Calculated properties

| compound | symmetry | case | theory | remark | result |
|---|---|---|---|---|---|
| cubic V₃Mo | No. 225 | - | r2SCAN+SOC | - | average DOS within approximately ±0.2 eV of the Fermi level 1.402 states/eV per atom; mean carrier speed at the Fermi energy 4.221 10⁵ m/s |
| TiNb3 | Fm-3m | (110) surface, 18.4 Å film | HSE06 hybrid DFT | doubtful | average DOS within approximately ±0.2 eV of the Fermi level 1.290 states/eV per atom |
| hexagonal CrPdP | No. 189 | (101̄0) slab, 16.4 Å film | DFT (PBEsol) | - | average DOS within approximately ±0.2 eV of the Fermi level 0.422 states/eV per atom; near-E_F spin polarization 52.37 %; largest atomic spin magnetic moment 3.173 μB |
| triclinic Pd₅Au₄Ag₂ | No. 2 | (010) slab, 9.6 Å film | HSE06 hybrid DFT | - | average DOS within approximately ±0.2 eV of the Fermi level 0.275 states/eV per atom |
| monoclinic Hf₃SnSe₆Te₂ | No. 8 | two-dimensional (2D) nanosheet, 1 layer | rev-vdW-DF2 | - | average DOS within approximately ±0.2 eV of the Fermi level 0.172 states/eV per atom |
| rhombohedral V₂RhC | No. 160 | (112̄0) slab, 4.3 Å film | r2SCAN meta-GGA | - | average DOS within approximately ±0.2 eV of the Fermi level 0.962 states/eV per atom |
| orthorhombic Hf₄CN | No. 65 | (010) slab, 3.8 Å film | DFT (PBEsol) | - | average DOS within approximately ±0.2 eV of the Fermi level 0.930 states/eV per atom |
| rhombohedral Ru₃PtGa₄ | No. 166 | (101̄0) slab, 6.1 Å film | r2SCAN meta-GGA | - | average DOS within approximately ±0.2 eV of the Fermi level 0.717 states/eV per atom |
| cubic MgPtIn | No. 216 | - | mBEEF | - | average DOS within approximately ±0.2 eV of the Fermi level 0.437 states/eV per atom; mean carrier speed at the Fermi energy 9.085 10⁵ m/s |
| trigonal CoAuIn | No. 156 | - | DFT (PBEsol) | - | average DOS within approximately ±0.2 eV of the Fermi level 0.775 states/eV per atom; near-E_F spin polarization -38.28 %; largest atomic spin magnetic moment 1.077 μB |
| trigonal TiVN | No. 156 | (112̄0) slab, 5.8 Å film | r2SCAN meta-GGA | doubtful | average DOS within approximately ±0.2 eV of the Fermi level 0.612 states/eV per atom; near-E_F spin polarization 8.89 %; largest atomic spin magnetic moment 1.433 μB |
| cubic La₂NiGa₆ | No. 225 | (111) slab, 10.2 Å film | SOGGA | - | average DOS within approximately ±0.2 eV of the Fermi level 0.566 states/eV per atom |
| Zr2Ge | P-62m | - | DFT (PBEsol) | - | average DOS within approximately ±0.2 eV of the Fermi level 0.682 states/eV per atom; polycrystalline shear modulus in the Voigt-Reuss-Hill approximation 71.35 GPa; isotropic Young's modulus in the Voigt–Reuss–Hill (VRH) scheme 181.1 GPa; elastic tensor component C11 227.3 GPa; elastic tensor component C12 83.28 GPa; elastic tensor component C13 92.47 GPa |
| monoclinic Y₂Nb₂C₃ | No. 12 | (110) slab, 9.7 Å film | v2-sregTM | - | average DOS within approximately ±0.2 eV of the Fermi level 0.508 states/eV per atom |
| rhombohedral PdNiCu₂ | No. 166 | (112̄0) slab, 6.5 Å film | AM05 | - | average DOS within approximately ±0.2 eV of the Fermi level 1.016 states/eV per atom; near-E_F spin polarization -30.40 %; largest atomic spin magnetic moment 0.362 μB |
| β1-trinickel silicide | - | (311) slab, 5.2 Å film | DFT-LDA | - | average DOS within approximately ±0.2 eV of the Fermi level 0.891 states/eV per atom |
| BaPt₄Si₄ | - | thin film exposing the (100) face, about 13 Å thick (on the ordered crystal's own axes), with Cu for the outermost Pt | HISS+SOC | - | average DOS within approximately ±0.2 eV of the Fermi level 0.164 states/eV per atom |
| tetragonal ZrTiCoPd | No. 99 | - | WC | - | average DOS within approximately ±0.2 eV of the Fermi level 0.882 states/eV per atom; mean carrier speed at the Fermi energy 2.850 10⁵ m/s |
| tetragonal Pt₂Ni₅ | No. 139 | - | DFT-LDA | - | average DOS within approximately ±0.2 eV of the Fermi level 1.736 states/eV per atom; near-E_F spin polarization -63.05 %; largest atomic spin magnetic moment 0.653 μB |
| Ag4CuIn | P4/mmm | (110) surface, 6.3 Å film | HSE06 hybrid DFT | doubtful | average DOS within approximately ±0.2 eV of the Fermi level 0.392 states/eV per atom |
| rock-salt ThC | Fm-3m | - | HSE06 hybrid DFT | - | average DOS within approximately ±0.2 eV of the Fermi level 0.248 states/eV per atom; mean carrier speed at the Fermi energy 3.856 10⁵ m/s |
| trigonal PdAgSn₂ | No. 164 | (101̄0) slab, 10.8 Å film | HSE06 hybrid DFT | - | average DOS within approximately ±0.2 eV of the Fermi level 0.465 states/eV per atom |
| tetragonal Fe₄Pt₄Ni | No. 139 | (110) slab, 11.4 Å film | HSE06 hybrid DFT | doubtful: the run may have ended in a false, metastable or unconverged electronic or spin state | average DOS within approximately ±0.2 eV of the Fermi level 0.301 states/eV per atom; near-E_F spin polarization -17.24 %; largest atomic spin magnetic moment 3.521 μB |
| hexagonal Mg₃RuPd₂Sn₃ | No. 189 | (101̄0) slab, 19.7 Å film | vdW-DF2 | doubtful | average DOS within approximately ±0.2 eV of the Fermi level 0.479 states/eV per atom |
| tetragonal Mg₄Pd₅Au | No. 123 | (110) slab, 9.1 Å film | SG4 | doubtful | average DOS within approximately ±0.2 eV of the Fermi level 0.377 states/eV per atom |
| BaLaZn2Si2 | P-3m1 | (11-20) surface, 4.2 Å film | DFT (PBEsol) | - | average DOS within approximately ±0.2 eV of the Fermi level 0.899 states/eV per atom |
| TaAu | P4/mmm | (101) surface, 11.8 Å film | HSE06 hybrid DFT | - | average DOS within approximately ±0.2 eV of the Fermi level 0.536 states/eV per atom |
| orthorhombic BiSb₃Te₆ | No. 44 | (100) slab, 4.3 Å film | HSE06 hybrid DFT | doubtful | average DOS within approximately ±0.2 eV of the Fermi level 0.321 states/eV per atom |
| BaCuGe3 | - | (100) film, about 9 Å thick (on the ordered crystal's own axes), with Pt for the outermost Cu | optPBE-vdW | doubtful | average DOS within approximately ±0.2 eV of the Fermi level 0.361 states/eV per atom |
| rhombohedral MgSc₂Se | No. 166 | (112̄0) slab, 5.4 Å film | DFT (PBEsol) | - | average DOS within approximately ±0.2 eV of the Fermi level 1.082 states/eV per atom |
| trigonal NbW₂ | No. 164 | (101̄0) slab, 7.8 Å film | MS-B86bl | - | average DOS within approximately ±0.2 eV of the Fermi level 0.935 states/eV per atom |
| Ca₃PdCu | - | thin film exposing the (010) face, about 8 Å thick (on the ordered crystal's own axes), with Ba for the outermost Ca | WC | - | average DOS within approximately ±0.2 eV of the Fermi level 0.524 states/eV per atom |